First-principles data

When Nb2VAu (P4/mmm) is calculated with PBEsol, the density of states within about 0.2 eV of the Fermi energy is 0.893 states/eV per atom, the Fermi-surface average of vF is 3.837 10⁵ m/s, the VRH shear modulus G is 39.76 GPa, the polycrystalline Young's modulus (Hill) is 111.6 GPa, the stiffness matrix element C11 is 264.0 GPa and the stiffness matrix element C12 is 150.3 GPa.

When wurtzite indium mononitride (under biaxial strain of -1.5% in the (10-10) plane) is calculated with HSE06, the calculated Eg is 0.72 eV. As measured, unstrained InN (wurtzite, P63mc) has a band gap of 0.7 eV (298 K, approximate).

We ran HSE06 on Sn2PbSi5 (P-42m) (-0.75% [001] uniaxial strain) and found that its softest optical mode frequency at q = 0 (negative if unstable) is 60.87 cm-1.

We ran HSE06 on MoRu3Al2 (Cmmm) and found that its volume is 13.6 Å3/atom.